First-principles data

| Compound | Space group | Case | Functional | Remark | Result |
|---|---|---|---|---|---|
| zinc-blende InP | F-43m | Na on In's site, net spin 1 μB at charge -1 and 0 μB at charge -2 | HISS + one-dimensional multiphonon theory with HSE06 coupling | from an extrapolated curve; near or past the s-wave limit, so it only shows fast capture; such values missed their lab check badly, and real capture can be far faster | direct NMP hole capture cross section, 300 K, charge state -2 3.6e-14 cm² |
| zinc-blende gallium monoarsenide | F-43m, no. 216 | Fe at an interstitial site, net spin 4 μB at charge +2 and 3 μB at charge +1, in a metastable form at charge +1 | HISS + one-dimensional multiphonon theory with HSE06 coupling | from an extrapolated curve; such values missed their lab check badly, and real capture can be far faster | direct NMP hole capture cross section, 300 K, charge state +1 3.8e-18 cm² |
| orthorhombic HfO2 (hafnium(IV) oxide) | Pca2_1, no. 29 | N substituting for O, on the O site with 3 Hf neighbours at a mean 2.10 Å, net spin 1 μB at charge 0 and 0 μB at charge -1, in a metastable form at charge -1 | r2SCAN + one-dimensional multiphonon theory with HSE06 coupling | from an extrapolated curve; other routes probably dominate; near or past the s-wave limit, so it only shows fast capture; such values missed their lab check badly, and real capture can be far faster | direct NMP hole capture cross section, 300 K, charge state -1 4.7e-14 cm² |
| diamond cubic elemental silicon | - | pair made of substitutional Ge and a Si interstitial, net spin 1 μB at charge +1 and 0 μB at charge 0, in a metastable form at charge +1 | r2SCAN + one-dimensional multiphonon theory with HSE06 coupling | it has rearranged away from the named sites; one charge is never the lowest (negative U); one vibration describes it poorly; such values missed their lab check badly, and real capture can be far faster | direct NMP hole capture cross section, 300 K, charge state 0 1e-14 cm² |
| anatase TiO2 | I41/amd | N on O's site, net spin 1 μB at charge +6 and 0 μB at charge +5, in a metastable form at charge +5 | HISS + one-dimensional multiphonon theory with HSE06 coupling | it has rearranged away from the named sites; one charge is never the lowest (negative U); an unsure charge correction; other routes probably dominate; such values missed their lab check badly, and real capture can be far faster | direct MPE electron capture cross section at room temperature (initial charge +6) 6.1e-15 cm² |
| α-Al2O3 | R-3c | interstitial Pt, net spin 1 μB at charge +1 and 0 μB at charge 0 | HSE06 + one-dimensional multiphonon theory | one vibration describes it poorly; other routes probably dominate; such values missed their lab check badly, and real capture can be far faster | direct MPE electron capture cross section at room temperature (initial charge +1) 4.6e-24 cm²; direct MPE electron capture cross section at 150 K (initial charge +1) 6e-24 cm²; direct MPE electron capture cross section at 450 K (initial charge +1) 7.7e-24 cm²; electron trapping coefficient at room temperature via direct multiphonon emission, trap charge state +1 prior to capture 8.6e-17 cm³/s; thermal activation energy of σ_n near 300 K, electron capture at q = +1 0.01 eV |
| ordered Hf0.5Zr0.5O2 | Pc, no. 7 | Hf vacancy, net spin 1 μB at charge -3 and 0 μB at charge -4 | r2SCAN + one-dimensional multiphonon theory with HSE06 coupling | one charge is never the lowest (negative U); the carrier changes its orbital on the way; the host also self-traps holes; from an extrapolated curve; near or past the s-wave limit, so it only shows fast capture; such values missed their lab check badly, and real capture can be far faster | direct NMP hole capture cross section, 300 K, charge state -4 4.2e-14 cm² |
| cubic yttrium sesquioxide | Ia-3, no. 206 | N substituting for O, net spin 1 μB at charge +2 and 0 μB at charge +1 | HSE06 + one-dimensional multiphonon theory | one charge is never the lowest (negative U); the spin is unsure; the host also self-traps holes; such values missed their lab check badly, and real capture can be far faster | direct NMP hole capture cross section, 300 K, charge state +1 8e-21 cm²; direct NMP hole capture cross section, 150 K, charge state +1 3.3e-22 cm²; direct NMP hole capture cross section, 450 K, charge state +1 4.4e-20 cm²; direct multiphonon hole capture coefficient at room temperature for the defect in charge state +1 5.5e-14 cm³/s; activation energy of the hole capture cross section near 300 K for charge state +1 0.11 eV |
| alpha-quartz silicon(IV) oxide | P3_221, no. 154 | pair made of Al substituting for Si and H at an interstitial site, net spin 1 μB at charge +1 and 0 μB at charge 0 | HISS + one-dimensional multiphonon theory with HSE06 coupling | from an extrapolated curve; such values missed their lab check badly, and real capture can be far faster | direct NMP hole capture cross section, 300 K, charge state 0 8.9e-16 cm² |
| wurtzite GaN | P63mc | Sn on Ga's site next to interstitial H, net spin 1 μB at charge +1 and 0 μB at charge 0, in a metastable form at charge 0 | r2SCAN + one-dimensional multiphonon theory with HSE06 coupling | one charge is never the lowest (negative U); such values missed their lab check badly, and real capture can be far faster | direct NMP hole capture cross section, 300 K, charge state 0 8.7e-18 cm² |
| 4H-carborundum | - | pair made of Cl substituting for C and a Si vacancy, on the hexagonal site of C and the quasi-cubic site of Si, net spin 1 μB at charge 0 and 0 μB at charge -1 | HISS + one-dimensional multiphonon theory with HSE06 coupling | other routes probably dominate; such values missed their lab check badly, and real capture can be far faster | direct MPE electron capture cross section at room temperature (initial charge 0) 9.7e-19 cm² |
| diamond-cubic germanium | Fd-3m, no. 227 | pair made of substitutional C and substitutional S, net spin 1 μB at charge +1 and 0 μB at charge 0 | r2SCAN + one-dimensional multiphonon theory with HSE06 coupling | other routes probably dominate; such values missed their lab check badly, and real capture can be far faster | direct MPE electron capture cross section at room temperature (initial charge +1) 4.9e-17 cm² |
| cassiterite (tin(IV) oxide) | - | Rh substituting for Sn, net spin 1 μB at charge 0 and 0 μB at charge -1 | r2SCAN + one-dimensional multiphonon theory with HSE06 coupling | other routes probably dominate; such values missed their lab check badly, and real capture can be far faster | direct MPE electron capture cross section at room temperature (initial charge 0) 1.4e-20 cm²; direct NMP hole capture cross section, 300 K, charge state -1 7.4e-17 cm² |
| baddeleyite (zirconium(IV) oxide) | - | Tc substituting for Zr, net spin 2 μB at charge -1 and 1 μB at charge -2 | r2SCAN + one-dimensional multiphonon theory with HSE06 coupling | the spin is unsure; such values missed their lab check badly, and real capture can be far faster | direct MPE electron capture cross section at room temperature (initial charge -1) 3.5e-18 cm² |
| c-diindium trioxide | - | Hg substituting for In, on the In site with 6 O neighbours at a mean 2.19 Å, net spin 0 μB at charge +1 and 1 μB at charge 0 | r2SCAN + one-dimensional multiphonon theory with HSE06 coupling | other routes probably dominate; depends on where the coupling is taken; such values missed their lab check badly, and real capture can be far faster | direct MPE electron capture cross section at room temperature (initial charge +1) 3.2e-21 cm² |
| rhombohedral lanthanum aluminium oxide | - | Mg substituting for Al, net spin 1 μB at charge 0 and 0 μB at charge -1 | HISS + one-dimensional multiphonon theory with HSE06 coupling | from an extrapolated curve; other routes probably dominate; such values missed their lab check badly, and real capture can be far faster | direct NMP hole capture cross section, 300 K, charge state -1 3.4e-15 cm² |
| HfSiO4 | I41/amd | N on O's site, net spin 2 μB at charge +3 and 1 μB at charge +2, in a metastable form at charge +2 | HISS + one-dimensional multiphonon theory with HSE06 coupling | one charge is never the lowest (negative U); the same atoms are lower as another defect; the spin is unsure; the repulsion is overstated; such values missed their lab check badly, and real capture can be far faster | direct NMP hole capture cross section, 300 K, charge state +2 1.3e-21 cm² |
| β-gallium sesquioxide | - | pair made of C substituting for O and H at an interstitial site, on the O site with 3 Ga neighbours at a mean 1.91 Å, net spin 1 μB at charge +2 and 0 μB at charge +1, in a metastable form at charge +1 | DD-r2SCAN + one-dimensional multiphonon theory with HSE06 coupling | it has rearranged away from the named sites; one charge is never the lowest (negative U); other routes probably dominate; such values missed their lab check badly, and real capture can be far faster | direct MPE electron capture cross section at room temperature (initial charge +2) 1.7e-15 cm² |
| wurtzite ZnO | P63mc | Re on Zn's site, net spin 1 μB at charge +4 and 2 μB at charge +3 | r2SCAN + one-dimensional multiphonon theory with HSE06 coupling | an unsure charge correction; one charge would lose its carrier to a band; from an extrapolated curve; other routes probably dominate; such values missed their lab check badly, and real capture can be far faster | direct MPE electron capture cross section at room temperature (initial charge +4) 2.1e-18 cm² |
| hexagonal La2O3 | P-3m1 | C on O's site, net spin 1 μB at charge +3 and 2 μB at charge +2, in a metastable form at charge +3 | r2SCAN + one-dimensional multiphonon theory with HSE06 coupling | one charge is never the lowest (negative U); other routes probably dominate; such values missed their lab check badly, and real capture can be far faster | direct MPE electron capture cross section at room temperature (initial charge +3) 1.3e-23 cm² |
| tetragonal strontium titanium trioxide | I4/mcm, no. 140 | Cr substituting for Ti, net spin 1 μB at charge +1 and 2 μB at charge 0 | HSE06 + one-dimensional multiphonon theory | the carrier changes its orbital on the way; depends on the cell's size; may include a distortion of the host itself; other routes probably dominate; such values missed their lab check badly, and real capture can be far faster | direct MPE electron capture cross section at room temperature (initial charge +1) 2.5e-19 cm²; direct MPE electron capture cross section at 150 K (initial charge +1) 8.9e-20 cm²; direct MPE electron capture cross section at 450 K (initial charge +1) 7.9e-19 cm²; electron trapping coefficient at room temperature via direct multiphonon emission, trap charge state +1 prior to capture 2.9e-12 cm³/s; thermal activation energy of σ_n near 300 K, electron capture at q = +1 0.06 eV |
| beta-trisilicon tetranitride | - | pair made of a Si antisite on the N site and H at an interstitial site, on the N site with 3 Si neighbours at a mean 1.73 Å, net spin 0 μB at charge +2 and 1 μB at charge +1, in a metastable form at charge +1 | r2SCAN + one-dimensional multiphonon theory with HSE06 coupling | one charge is never the lowest (negative U); the pair isn't bound at some charges; other routes probably dominate; depends on where the coupling is taken; such values missed their lab check badly, and real capture can be far faster | direct MPE electron capture cross section at room temperature (initial charge +2) 6.9e-20 cm² |
| monoclinic InGaZnO4 (indium gallium zinc oxide) | P2/m, no. 10 | pair made of Al substituting for Ga and Li substituting for Zn, with its cations ordered, net spin 2 μB at charge +1 and 1 μB at charge 0 | DD-r2SCAN + one-dimensional multiphonon theory with HSE06 coupling | the pair isn't bound at some charges; from an extrapolated curve; near or past the s-wave limit, so it only shows fast capture; such values missed their lab check badly, and real capture can be far faster | direct NMP hole capture cross section, 300 K, charge state 0 2.4e-14 cm² |
| cuprite red copper oxide | - | Cl substituting for O, net spin 1 μB at charge 0 and 0 μB at charge -1, in a metastable form at charge 0 | DD-r2SCAN + one-dimensional multiphonon theory with HSE06 coupling | it has rearranged away from the named sites; one charge is never the lowest (negative U); from an extrapolated curve; other routes probably dominate; such values missed their lab check badly, and real capture can be far faster | direct NMP hole capture cross section, 300 K, charge state -1 3.9e-19 cm² |